compound  system  functional  shortest bond from adsorbate O to surface Mo [Å]  shortest bond from adsorbate C to surface Mo [Å]  longest O-C bond length within the adsorbate [Å]  C-H bond length within the adsorbate [Å]  O-H bond length within the adsorbate [Å]
HCOOH adsorbed on Mo(321) with a precoverage of 2.7 CH$_2$CHCH$_2$ nm⁻²  1.11 nm² of surface per periodic cell  rev-vdW-DF2  2.19  2.42  1.45  1.11  1.00